Formula & Space group & System & Method & Remark & Result \\
\hline
alpha-Ga$_2$O$_3$ & R$\bar{3}$c, #167 & Mn in an interstitial position & r²SCAN with HSE06 band edges & a lower state may be missing; less sure for a partly filled d or f shell; the host's gap may be too narrow & (+2/+1) CTL above the VBM 4.27 eV; (+2/+1) CTL below the CBM 0.37 eV \\
amorphous In-Zn-O with In:Zn = 1:5 & - & O atom (bonded to 4 Zn; 3.49 Å from the defect) at interstitial H (charge +1; as a hydroxyl; nearest metals Zn at 2.4 Å, Zn at 2.5 Å, Zn at 2.5 Å, Zn at 2.6 Å and Zn at 2.6 Å) & HSE06 on r²SCAN geometries & such values missed their lab check; a learned potential made the glass; includes a lasting rearrangement of the glass & C_Q (e²qQ/h) of ¹⁷O -0.94 MHz \\
the reaction CH3CH2CH2* → CH3CHCH2* + H* on Al/Cu-terminated η2-CuAl(001) (axes b < c < a) & - & - & harmonic transition-state theory on rev-vdW-DF2 & this method missed its lab check on barriers & log10 k$_{fwd}$ (s⁻¹) at 200 °C 2.1; log10 k$_{fwd}$ (s⁻¹) at 300 °C 4.0; log10 k$_{fwd}$ (s⁻¹) at 400 °C 5.4; log10 k$_b$ (s⁻¹ per site, unit coverages) at 300 °C 5.1 \\
β-Si$_3$N$_4$ & - & Re replacing Si, charge +1, spin 1, about Cs symmetry, nucleus: N with 2 Si at 1.76 Å and 1 Re at 1.94 Å, 1.94 Å from the atom with the most spin & HSE & - & ¹⁴N principal hyperfine coupling constant (smallest in magnitude) 2.59 MHz; principal component of A(¹⁴N) with the second-largest magnitude -3.53 MHz; A(¹⁴N) principal value (largest in magnitude) -5.61 MHz; core spin-polarisation contribution to the ¹⁴N Fermi contact term -2.67 MHz \\
amorphous phase of In-Ga-Zn-O with 2:1:2 cation stoichiometry & - & O atom (bonded to 3 In; 2.62 Å from the defect) at an O vacancy holding one H (charge -1; as H on metal; the missing O was bonded to 3 In and 1 Zn; nearest metals In at 1.8 Å, In at 2.2 Å, Zn at 2.2 Å, In at 2.3 Å and Zn at 3.7 Å) & r²SCAN & not checked against measurements; a learned potential made the glass; it may ionize in a larger cell; metals trap two of the electrons, and in HSE06 such forms are almost never as stable as charge +1; without the cell's charged background, about 0.2 eV higher per unit of positive charge; with the core hole its sign may differ & initial-state ΔBE(O 1s) vs. the O mean in the defect-free film -0.42 eV; initial-state O 1s core-level binding energy shift relative to the same atom in the defect-free structure 0.17 eV \\
OH-terminated m-HfO$_2$($\bar{1}$11) (terminal OH: 2.3 nm⁻², bridging OH: 2.3 nm⁻²) & - & C atom (bonded to 2 H, C and Ru) of intact adsorbed RuCpEt(CO)2, surface coverage 0.76 nm⁻² & PBEsol ΔSCF on r²SCAN+rVV10 geometries & its lab check passed, but had no case like this & C 1s core ionization energy (relative to the vacuum level of the surface with no adsorbate, calibrated using one experimental peak) 289.26 eV \\
amorphous phase of In-Ga-Zn-O with 4:1:1 cation stoichiometry & - & O atom (neighbours In at 2.06 Å (which has 6 O), In at 2.06 Å (5 O), In at 2.20 Å (6 O)), pristine structure from quench run 5, 1 eV line broadening, absolute energy scale set by the measured peak of ZnO & r²SCAN with a full core hole & not checked against measurements; a learned potential made the glass & peak absorption cross section at the oxygen K edge (1st peak out of 2) 1.05 Mb; O K-edge XAS intensity at the top of peak 2 of 2 (as a cross section) 0.91 Mb \\
Co & P6$_3$/mmc, #194 & large two-dimensional adatom island on the (10$\bar{1}$0) face, unreconstructed surface, 2D Wulff shape from step edges parallel to [$\bar{1}$2$\bar{1}$0] and [0001], T = 0 K & LDA on rescaled PBEsol geometries & the same calculation in r2SCAN+rVV10 missed its lab check & island shape anisotropy (largest width over smallest width) 1.64; relative contribution of step edges parallel to [$\bar{1}$2$\bar{1}$0] to the island perimeter 57 %; relative contribution of step edges parallel to [0001] to the island perimeter 43 % \\
bare Si(001)-2×1 & - & band of the bend of GeH bonded to Ge and two Si (2 modes per cell) at the reacting site after the step SiHCl3(g) → SiCl3* + H* (at the two atoms of one dimer (bare Ge and bare Ge)), computational cell 2.4 nm² in area & r²SCAN+rVV10 & the product may have lower forms & ω$_{harm}$ (lowest mode of the band) 550 cm-1; harmonic vibrational frequency of the band's highest mode 564 cm-1 \\
clean platinum (111) surface & - & ordered monolayer of the sulfonic acid C4H10O3S (R-SO3H → RSO3* + ½ H2, R = butyl), molecules packed at 4.28 per nm², 2 to a cell & rev-vdW-DF2 & this kind of calculation missed its lab check; such tilts were far too large; includes a rearrangement of the surface & mean tilt angle θ of the tails relative to the surface normal 42 degrees \\
In$_2$O$_3$ with an amorphous structure & - & In atom (with a share of the trapped electrons; neighbours O at 2.09, 2.09, 2.14 and 2.63 Å; nearest metal In at 2.88 Å; 2.19 Å from the defect) at an O vacancy (charge 0; the missing O was bonded to 4 In; nearest metals In at 1.7 Å, In at 2.2 Å, In at 2.3 Å, In at 2.6 Å and In at 3.8 Å) & r²SCAN & a learned potential made the glass; it may ionize in a larger cell; includes a lasting rearrangement of the glass & sphere-projected s population difference for the same atom (defective minus defect-free) 0.13 \\
substitutional In on the P site near the interface of In$_{0.5}$Ga$_{0.5}$As grown pseudomorphically on InP(001) & - & 2.1 Å from the interface 1 plane, in InP, coordinated to 4 In & HSE & one site in one model & net spin magnetic moment in charge state +2 2 Bohr magnetons; length of the shortest bond formed by the In atom, with In, in the +2 charge state 2.846 angstrom; IAO charge on the indium atom (q = +2) 0.09 e; largest atomic Hirshfeld spin population, on In, charge state +2 0.55 Bohr magnetons \\
α-cristobalite SiO$_2$ (101) with silanol number α$_{OH}$ = 4.9 nm⁻² (single silanols) & - & S atom (in C8H21HfN2S; bonded to H and Hf; accepting an H bond from O) of the adsorbed product of the step O-Hf(NEt2)3* + H2S → O-Hf(NEt2)2(SH)* + HNEt2 (earlier: Hf(NEt2)4 binds at O-H and loses NEt2 as HNEt2), surface coverage 0.61 nm⁻² & r²SCAN on r²SCAN+rVV10 geometries & the product may have lower forms & ground-state partial charge on S from Bader analysis -0.51 e; Bader charge on core-ionised S, counting the hole's positive charge -0.31 e; core-hole-induced increase in the adsorbate's Bader electron count (overestimates CT) 0.14 \\
amorphous phase of In-Ga-Zn-O with 2:1:3 cation stoichiometry & - & O atom (bonded to 3 In and 1 Zn; 3.16 Å from the defect) at interstitial H (charge +1; as a hydroxyl; nearest metals Zn at 2.4 Å, Zn at 2.4 Å, In at 2.5 Å, In at 2.6 Å and In at 2.7 Å) & r²SCAN & such values missed their lab check; a learned potential made the glass & C_Q (e²qQ/h) of ¹⁷O 2.52 MHz; asymmetry parameter of the nuclear quadrupole interaction 0.50 \\
Pt(111)/wz-Al$_{0.67}$Sc$_{0.33}$N(0001)/Pt(111) heterostructure under short-circuit conditions & - & 8 cation planes thick, ordered alloy with zigzag chains of the rarer cation, fcc Pt strained to fit the film, single domain, with In in place of all the outermost cations at its top interface, at the bottom electrode & r²SCAN+rVV10 & this method missed its lab check; a band edge is near the Fermi level in r2SCAN+rVV10, so carriers may spill into the film; an interface reacted; includes any change in the interface's bonding & n-type SBH difference between polarization states (away from minus toward the electrode) -0.05 eV; effective screening length λ$_{eff}$ -0.002 angstrom \\
initially bare cubic TaN(100), then modified (added O: 5.2 per nm²) & - & recoil ejection of N from the surface, single trajectory, N bonded to 3 Ta atoms of the slab and 0.81 Å lower than the highest atom, given 10.39 eV of kinetic energy along the outward normal, 0.77 nm² supercell, T = 0 K & r²SCAN molecular dynamics & - & PE gain (t = 4.62 fs) 1.53 eV; PE gain (t = 9.91 fs) 4.37 eV; PE gain (t = 15.34 fs) 6.09 eV; PE gain (t = 23.05 fs) 6.93 eV; PE gain (t = 33.39 fs) 7.50 eV; PE gain (t = 43.34 fs) 7.96 eV \\